| compound | case | method | remark | net Rh growth per cycle (200 °C) [atoms/nm²] |
|---|---|---|---|---|
| thermal ALD of Rh on the Rh(111) surface from alternating pulses of [RhCl(PF3)2]2 and Si2H6 | doses: 10 Pa for 2 s then 100 Pa for 10 s, with 5 s purges | a mean-field microkinetic model on rev-vdW-DF2 (worse than guessing on published processes) | this model missed its lab check; some by-products' volatility is assumed; by-products leave only because the model's crowding weakens their binding; self-limited growth, with solid Rh2Si favoured | 28 |